DFT results

We ran GAM on BiSbAs2Se2 [C2/m, monoclinic] (remark: doubtful: it includes the strain energy of another functional's geometry) and found that its ΔH_mix relative to BiAsSe (C2/m) and SbAsSe (C2/m) is -1.680 meV per atom.